Calculated properties

PET-MAD-S 1.6 (machine-learned potential) predicts that rhombohedral Ca$_{2}$Ir$_{3}$Si (calcium iridium silicide) [No. 166] has a shear modulus (Hill average) of 75.19 GPa, a Young's modulus (Hill average) of 194.3 GPa, an elastic constant C11 of 265.1 GPa, an elastic constant C12 of 101.2 GPa, an elastic constant C13 of 88.46 GPa and an elastic constant C33 of 317.7 GPa.
r²SCAN+D3(BJ) predicts that RhPdCuAl [F-43m] has a volume of 13.0 Å³/atom.
DFT-PBEsol predicts that tetragonal LaRhSi (lanthanum rhodium silicide) [No. 129] has a density of states within about 0.2 eV of the Fermi level of 0.827 states/eV per atom, a shear modulus (Hill average) of 37.84 GPa, a Young's modulus (Hill average) of 95.73 GPa, an elastic constant C11 of 159.6 GPa, an elastic constant C12 of 68.18 GPa and an elastic constant C13 of 45.91 GPa.
PET-OMat-S (machine-learned potential) gives InGa3P2Sb2 [P3m1] (+3% biaxial strain in the (0001) plane) (remark: without LO-TO splitting) a highest zone-center phonon frequency of 320 cm-1.
vdW-DF3-opt1 predicts that monoclinic ScSbO$_{4}$ [No. 13] has a mean electron effective mass of 0.50 m_e.
rVV10 predicts that monoclinic ordered Hf$_{0.5}$Ti$_{0.5}$Se$_{2}$ [No. 12] has a bulk modulus of 36 GPa.
HSE06+D3(BJ) gives AlGaO3 [Cmc21] a formation energy of -2.50 eV/atom.
DFT (r2SCAN) gives tetragonal InCuTe$_{2}$ (indium copper telluride) [No. 113] (in the unit cell of ScCuTe$_{2}$) a mean distance to the nearest neighbour of 2.662 Å and a mean distance from the In site to its 10 nearest neighbours of 3.190 Å.